Simulation summary

crystal; case; method; closest S-Ir approach [angstrom]; Bader partial charge on the S solute [e]; extra boundary-normal displacement of the grains compared with the clean boundary (positive = expansion) [angstrom]
S solute at the fcc Ir Σ3 (111)[1-10] STGB (coherent twin); solute in place of Ir, solute density per area 5.21 nm⁻²; DFT (r2SCAN); 2.33; -0.20; 0.07